Calculated properties

Q: What does transition-state theory on rev-vdW-DF2//r²SCAN+rVV10 (no better than guessing on published processes) give for the initial uptake of bis(tert-butylimido)bis(dimethylamido)molybdenum with no inhibitor on adsorbate-free Mo(110) paired with hydroxylated monoclinic-phase ZrO$_2$(-111) bearing 4.5 bridging OH per square nanometre (precursor at 10 Pa) (remark: this method missed its lab check on sticking probabilities; first steps on ideal surfaces, not a film's selectivity; this approach missed its lab check on selectivity; uptake on Mo(110) may be too high)?
A: The log10 of the uptake rate on Mo(110) over that on ZrO2 (150 °C) is 0.2.